Calculated properties

| Crystal | Symmetry | Case | Theory | Calculated E_g^dir [eV] |
|---|---|---|---|---|
| InAl3P3As | P3m1 | on the lattice of GaAl3P3As | mTASK | 3.217 |
| ScInSb₂S₆ | R3m | - | LAK | 1.228 |